DFT results

formula & system & method & remark & Gibbs energy barrier at 25 °C (largest rise from the reactants or any minimum reached first) [kJ/mol] \\
\hline
wet-etch step in which H3PO4 in water breaks the Ge-O bond of Ge(OH)3-OSiH3 (cluster model of the oxide formed on SiGe) & plus 6 explicit H2O, etchant conc. 1 M, proceeding associatively on a path other than the lowest found & PBE0-D3(BJ)/SMD//B3LYP-D4 & this method missed its lab check & 49.7 \\